Calculated properties

YWO4Cl [C2/m] | r2SCAN meta-GGA | mean Bader charge (Y): 2.32 e | mean Bader charge (W): 3.00 e | mean Bader charge (O): -1.14 e | mean Bader charge (Cl): -0.76 e
Ba2Pd4CuGa3 [P-4m2] | r2SCAN meta-GGA | mean Bader charge (Ba): 1.27 e | mean Bader charge (Pd): -0.78 e | mean Bader charge (Cu): -0.05 e | mean Bader charge (Ga): 0.21 e
ScNi [Pnma] | r2SCAN meta-GGA | mean Bader charge (Sc): 1.47 e | mean Bader charge (Ni): -1.47 e
orthorhombic ReO2 | r2SCAN meta-GGA | mean Bader charge (Re): 2.16 e | mean Bader charge (O): -1.08 e
BaMgS2 [P21/c] | r²SCAN+rVV10 | mean Bader charge (Ba): 1.47 e | mean Bader charge (Mg): 1.68 e | mean Bader charge (S): -1.58 e
Ba2RuPdGa6 [R-3m] | r2SCAN meta-GGA | mean Bader charge (Ba): 1.21 e | mean Bader charge (Ru): -0.94 e | mean Bader charge (Pd): -0.99 e | mean Bader charge (Ga): -0.08 e
BaIrIn3 [Pnma] | r2SCAN meta-GGA | mean Bader charge (Ba): 1.16 e | mean Bader charge (Ir): -1.40 e | mean Bader charge (In): 0.08 e
Mg4Pd5Sb4 [R3m] | r2SCAN meta-GGA | mean Bader charge (Mg): 1.62 e | mean Bader charge (Pd): -1.08 e | mean Bader charge (Sb): -0.27 e
Sn3P4 [R-3m] | r²SCAN+rVV10 | mean Bader charge (Sn): 0.79 e | mean Bader charge (P): -0.59 e
Tl3BiSc2Se6 [C2/m] | r²SCAN+rVV10 | mean Bader charge (Tl): 0.57 e | mean Bader charge (Bi): 1.17 e | mean Bader charge (Sc): 1.80 e | mean Bader charge (Se): -1.08 e
Ba3LaIn4 [P4/mmm] | r2SCAN meta-GGA | mean Bader charge (Ba): 1.12 e | mean Bader charge (La): 1.22 e | mean Bader charge (In): -1.15 e
Zr3Ir2CuZn2Al [Amm2] | r2SCAN meta-GGA | mean Bader charge (Zr): 1.66 e | mean Bader charge (Ir): -2.29 e | mean Bader charge (Cu): -1.36 e | mean Bader charge (Zn): -0.18 e | mean Bader charge (Al): 1.31 e
LaPdCuAu [R3m] | r2SCAN meta-GGA | mean Bader charge (La): 1.64 e | mean Bader charge (Pd): -0.74 e | mean Bader charge (Cu): 0.04 e | mean Bader charge (Au): -0.93 e
C15H8F2O [Pmn21] | r²SCAN+rVV10 | mean Bader charge (C): 0.13 e | mean Bader charge (H): 0.09 e | mean Bader charge (O): -1.25 e | mean Bader charge (F): -0.69 e
YMg3Au2 [Pmc21] | r2SCAN meta-GGA | mean Bader charge (Y): 1.68 e | mean Bader charge (Mg): 1.47 e | mean Bader charge (Au): -3.04 e
SrCaMgSbAs [Cmc21] | r²SCAN+rVV10 | mean Bader charge (Sr): 1.37 e | mean Bader charge (Ca): 1.45 e | mean Bader charge (Mg): 1.53 e | mean Bader charge (Sb): -2.14 e | mean Bader charge (As): -2.22 e
MgMnP [Pnma] | r2SCAN meta-GGA | mean Bader charge (Mg): 1.63 e | mean Bader charge (Mn): 0.38 e | mean Bader charge (P): -2.01 e
CsMgPdF6 [Imma] | r2SCAN meta-GGA | mean Bader charge (Cs): 0.95 e | mean Bader charge (Mg): 1.80 e | mean Bader charge (Pd): 1.63 e | mean Bader charge (F): -0.73 e
GaZr4N3 [P63/mmc] | r2SCAN meta-GGA | mean Bader charge (Ga): -1.11 e | mean Bader charge (Zr): 1.75 e | mean Bader charge (N): -1.96 e
Mg2Ir2In [Immm] | r2SCAN meta-GGA | mean Bader charge (Mg): 1.60 e | mean Bader charge (Ir): -1.80 e | mean Bader charge (In): 0.38 e
beta-Pb3V2O8 | r2SCAN meta-GGA | mean Bader charge (Pb): 1.49 e | mean Bader charge (V): 2.23 e | mean Bader charge (O): -1.12 e
quadruple perovskite SrCu3Ti4O12 | r²SCAN+U | mean Bader charge (Sr): 1.58 e | mean Bader charge (Cu): 1.23 e | mean Bader charge (Ti): 2.40 e | mean Bader charge (O): -1.24 e
RbEuP4O12 [P21/c] | r2SCAN meta-GGA | mean Bader charge (Rb): 0.91 e | mean Bader charge (Eu): 2.32 e | mean Bader charge (P): 3.87 e | mean Bader charge (O): -1.56 e
Zr2TaC2 [C2/c] | r2SCAN meta-GGA | mean Bader charge (Zr): 1.58 e | mean Bader charge (Ta): 1.14 e | mean Bader charge (C): -2.15 e